Computed values

When an In atom (bonded to 5 O; 2.71 Å from the defect) at an O vacancy holding two H (charge +2; as one H on metal and a hydroxyl; the missing O was bonded to 2 In, 1 Ga and 1 Zn; nearest metals Ga at 2.0 Å, In at 2.2 Å, Zn at 2.5 Å, In at 2.5 Å and Zn at 3.2 Å) in amorphous InGaZnO4 is calculated with LAK on r2SCAN geometries (remark: such values missed their lab check, which had only other elements; a learned potential made the glass), the nuclear quadrupole interaction constant C_Q(¹¹⁵In) is 303 MHz.